DD-RSH-CAM predicts that molybdenum substituting for carbon in orthorhombic silicon carbodiimide nitride (#41) (remark: less sure for a partly filled d or f shell) has a (+2/+1) charge transition level above the VBM of 2.03 eV, a (+2/+1) charge transition level below the CBM of 5.43 eV, a (+1/0) charge transition level above the VBM of 3.23 eV, a (+1/0) charge transition level below the CBM of 4.23 eV, a (0/-1) charge transition level above the VBM of 4.36 eV and a (0/-1) charge transition level below the CBM of 3.10 eV.

r2SCAN with HSE06 band edges predicts that tin substituting for lanthanum in C-type lanthanum(III) oxide (on the 8a site with 6 O neighbours at a mean 2.45 Å) (remark: r2SCAN misplaces the host's 4f levels; the host's gap may be too narrow; this method missed its lab check) has a (+1/-1) charge transition level above the VBM of 3.27 eV, a (+1/-1) charge transition level below the CBM of 1.65 eV, a (-1/-3) charge transition level above the VBM of 4.52 eV and a (-1/-3) charge transition level below the CBM of 0.41 eV.

r2SCAN+rVV10 with spin–orbit coupling gives C_Te adjacent to V_Te in the same Te plane, free-standing 2H-MoTe₂ single layer (remark: such values missed their lab check) a (-1/-2) charge transition level above the VBM of 1.35 eV, a (-1/-2) charge transition level below the CBM of -0.31 eV and an ε(-1/-2) − E_vac of -3.60 eV.

DD-r2SCAN gives a complex of a carbon interstitial and fluorine in an interstitial position in 4H-silicon carbide (in its lowest form at each charge) (remark: the spin is unsure; not checked against measurements) a (-1/-2) charge transition level above the VBM of 2.69 eV, a pressure coefficient of the energy separation from the VBM up to the (-1/-2) level of 4 meV/GPa and a pressure coefficient of the energy separation from the (-1/-2) level up to the CBM of -1 meV/GPa.

HSE06 gives amorphous indium gallium oxide (In:Ga = 1:1 in atomic ratio) with interstitial oxygen (at a site where it rests at charge 0 as a peroxide ion, with O bonded to Ga at 1.91 Å, In at 2.38 Å, and O bonded to In at 2.12 Å, In at 2.13 Å) (remark: a learned potential made the glass; not checked against measurements, and a related check on crystals missed; one site in one model) a (0/-2) charge transition level above the VBM of 1.85 eV.

DD-RSH-CAM predicts that sodium substituting for magnesium in cubic ordered Mg₀.₇₅Cd₀.₂₅Te (#215) (an ordered alloy) (remark: spin-orbit coupling matters here, and is left out; a lower state may be missing; this method missed its lab check) has a (+1/-1) charge transition level above the VBM of 0.65 eV and a (+1/-1) charge transition level below the CBM of 2.70 eV.

r2SCAN+rVV10 with HSE06 band edges predicts that Pd on Hf's site in 1T-HfS2 (P-3m1) (remark: less sure for a partly filled d or f shell; a charge may not be stable; a lower state may be missing) has a (-1/-2) charge transition level above the VBM of 1.56 eV and a (-1/-2) charge transition level below the CBM of 0.29 eV.

HSE06 predicts that Ir on Ga's site in beta-Ga2O3 (C2/m) (in its lowest form at each charge) (remark: not checked against measurements) has a (+1/0) charge transition level above the VBM of 2.31 eV, a pressure coefficient of the energy separation from the VBM up to the (+1/0) level of 6 meV/GPa and a pressure coefficient of the energy separation from the (+1/0) level up to the CBM of 40 meV/GPa. Experimentally, Ga2O3 (C2/m) has a defect level below the conduction band of 2.25 eV (single crystal, for Ir, deep donor, Ir3+/Ir4+, Ga(II) site, optical threshold, photoinduced IR absorption).

r²SCAN predicts that a complex of gallium substituting for aluminum and hydrogen in an interstitial position in alpha-aluminium oxide (net spin 0 μB at charge -1 and 1 μB at charge -2) (remark: this method missed its lab check) has a (-1/-2) charge transition level above the VBM of 7.03 eV and a (-1/-2) charge transition level below the CBM of 0.12 eV.

HSE06 gives a complex of carbon substituting for oxygen and strontium substituting for zirconium in m-zirconium oxide (in its lowest form at each charge) (remark: its two charges lie on unlike sites or axes; not checked against measurements) a (+2/0) charge transition level above the VBM of 3.25 eV, a pressure coefficient of the energy separation from the VBM up to the (+2/0) level of -2 meV/GPa and a pressure coefficient of the energy separation from the (+2/0) level up to the CBM of -1 meV/GPa.

r2SCAN with HSE06 band edges gives Be on Sn's site in Zn2SnO4 (P4122) (remark: the host's gap may be too narrow; the carriers probably lie mostly on the host's atoms) a (+2/+1) charge transition level above the VBM of 0.72 eV, a (+2/+1) charge transition level below the CBM of 2.55 eV, a (-1/-2) charge transition level above the VBM of 1.73 eV and a (-1/-2) charge transition level below the CBM of 1.55 eV.

r2SCAN with HSE06 band edges gives Pd on Nb's site in ferroelectric LiNbO3 (R3c) (remark: less sure for a partly filled d or f shell; the host's gap is unsure) a (-3/-4) charge transition level above the VBM of 4.42 eV and a (-3/-4) charge transition level below the CBM of 0.61 eV.

DD-r2SCAN gives a silicon interstitial in c-silicon (net spin 0 μB at charge 0 and 1 μB at charge -1) a (0/-1) charge transition level above the VBM of 1.04 eV and a (0/-1) charge transition level below the CBM of 0.11 eV.

r2SCAN+rVV10 on r2SCAN geometries gives a single interstitial Au atom in a-SiO₂ (mean over cells' lowest sites) (remark: not checked against measurements; a learned potential made the glass; inside a band) a (+2/+1) charge transition level above the VBM of -0.64 eV.

PBEsol on r2SCAN geometries predicts that a single interstitial In atom in a-Zr₂Al₂O₇ (mean over cells' lowest sites) (remark: not checked against measurements; a learned potential made the glass) has a (+3/+1) charge transition level above the VBM of 2.06 eV.

HSE06 gives interstitial F in HfZrO4 (P-1) (an ordered alloy) (remark: a lower state may be missing; the host's gap may be too narrow; the guest may have taken a host atom's site; this method missed its lab check) a (+3/+1) charge transition level above the VBM of 0.74 eV and a (+3/+1) charge transition level below the CBM of 4.71 eV.

r2SCAN+rVV10 with spin–orbit coupling predicts that Se site substituted by CH in free-standing 2D 1T-HfSe₂ (remark: a shallow level, mostly set by the cell's size; depends on the cell's size; such values missed their lab check) has a (0/-1) charge transition level above the VBM of 0.17 eV, a (0/-1) charge transition level below the CBM of 0.61 eV and an ε(0/-1) − E_vac of -5.54 eV.

DD-RSH-CAM gives copper substituting for magnesium in tetragonal ordered Mg₀.₅Zn₀.₅Se (#115) (an ordered alloy) (remark: less sure for a partly filled d or f shell; this method missed its lab check) a (0/-1) charge transition level above the VBM of 2.28 eV and a (0/-1) charge transition level below the CBM of 1.48 eV.

HISS predicts that hafnium substituting for aluminum in w-aluminum nitride (net spin 1 μB at charge 0 and 2 μB at charge -1) (remark: the spin is unsure; this method missed its lab check) has a (0/-1) charge transition level above the VBM of 6.01 eV and a (0/-1) charge transition level below the CBM of 0.61 eV.

DD-r2SCAN gives Re on Zn's site in wurtzite ZnO (P63mc) (net spin 2 μB at charge +3 and 3 μB at charge +2) a (+3/+2) charge transition level above the VBM of 2.36 eV and a (+3/+2) charge transition level below the CBM of 0.99 eV.

HSE06 gives Pb on Al's site in α-AlF3 (R-3c) (remark: spin-orbit coupling matters here, and is left out; the host's gap may be too narrow; this method missed its lab check) a (+1/0) charge transition level above the VBM of 4.31 eV, a (+1/0) charge transition level below the CBM of 6.23 eV, a (0/-1) charge transition level above the VBM of 5.05 eV and a (0/-1) charge transition level below the CBM of 5.49 eV.

DD-r2SCAN gives a complex of scandium substituting for hafnium and tantalum substituting for hafnium in monoclinic hafnium dioxide (in its lowest form at each charge) (remark: its two charges lie on unlike sites or axes; not checked against measurements) a (+1/0) charge transition level above the VBM of 0.86 eV, a pressure coefficient of the energy separation from the VBM up to the (+1/0) level of -1 meV/GPa and a pressure coefficient of the energy separation from the (+1/0) level up to the CBM of 8 meV/GPa.

DD-RSH-CAM predicts that cobalt substituting for tantalum in B-tantalum(V) oxide (#15) (remark: less sure for a partly filled d or f shell; the carriers may be the host's own; a charge may not be stable; this method missed its lab check) has a (+4/+2) charge transition level above the VBM of 1.81 eV and a (+4/+2) charge transition level below the CBM of 3.84 eV.

r²SCAN predicts that a complex of carbon substituting for silicon and a nitrogen monovacancy in beta-silicon nitride (#176) (on the N site with 3 Si neighbours at a mean 1.74 Å, net spin 1 μB at charge -2 and 0 μB at charge -3, in a metastable form at charge -2) (remark: it has rearranged away from the named sites; the same atoms are lower as another defect; this method missed its lab check) has a (-2/-3) charge transition level above the VBM of 3.22 eV and a (-2/-3) charge transition level below the CBM of 1.77 eV.

DD-r2SCAN gives a complex of manganese substituting for gallium and sulfur substituting for nitrogen in hexagonal gallium(III) nitride (in its lowest form at each charge) (remark: its two charges lie on unlike sites or axes; not checked against measurements) a (+1/0) charge transition level above the VBM of 1.43 eV, a pressure coefficient of the energy separation from the VBM up to the (+1/0) level of 13 meV/GPa and a pressure coefficient of the energy separation from the (+1/0) level up to the CBM of 25 meV/GPa.

DD-PBE0 on r2SCAN geometries gives a single interstitial Mo atom in a-Ta₃N₅ (mean over cells' lowest sites) (remark: not checked against measurements; a learned potential made the glass) a (+6/+4) charge transition level above the VBM of 1.31 eV and a (+4/+2) charge transition level above the VBM of 1.49 eV.

r2SCAN+rVV10 with spin–orbit coupling predicts that Al_Mo–V_S complex in free-standing monolayer 2H-MoS₂ (remark: such values missed their lab check) has a (-1/-2) charge transition level above the VBM of 2.15 eV, a (-1/-2) charge transition level below the CBM of -0.42 eV and an ε(-1/-2) − E_vac of -3.98 eV.

HISS predicts that chromium substituting for zinc in zinc-blende ZnS (#216) (net spin 4 μB at charge 0 and 5 μB at charge -1) (remark: this method missed its lab check) has a (0/-1) charge transition level above the VBM of 3.08 eV and a (0/-1) charge transition level below the CBM of 0.84 eV. Measurements on ZnS (phase not stated) find a defect level above the valence band of 2.78 eV (for Cr, single acceptor (0/-), optical value).

r²SCAN predicts that borosilicate glass with 4 B per 15 Si and one extra Ir atom (mean over cells' lowest sites) (remark: not checked against measurements; the glass is a bond-switching model; inside a band) has a (+3/+2) charge transition level above the VBM of -0.86 eV.

r2SCAN with HSE06 band edges gives iridium substituting for barium in tetragonal barium titanium oxide (remark: the perfect host is probably unstable at 0 K; spin-orbit coupling matters here, and is left out; less sure for a partly filled d or f shell; an unsure finite-size correction; a charge may not be stable; the host's gap is unsure) a (+5/+4) charge transition level above the VBM of 0.73 eV and a (+5/+4) charge transition level below the CBM of 2.57 eV.

r2SCAN with HSE06 band edges + a polaron self-interaction correction gives Na on Al's site in Ga3AlP4 (P-43m) (an ordered alloy) (remark: may be too deep; a charge may not be stable) a (-1/-2) charge transition level above the VBM of 0.92 eV and a (-1/-2) charge transition level below the CBM of 1.37 eV.

r2SCAN with HSE06 band edges gives tantalum in an interstitial position in monoclinic ordered Sc₀.₁₂₅Al₀.₈₇₅N (#8) (an ordered alloy) (remark: a lower state may be missing; spin-orbit coupling matters here, and is left out; less sure for a partly filled d or f shell; a charge may not be stable; the host's gap may be too narrow) a (-1/-2) charge transition level above the VBM of 5.21 eV and a (-1/-2) charge transition level below the CBM of 0.13 eV.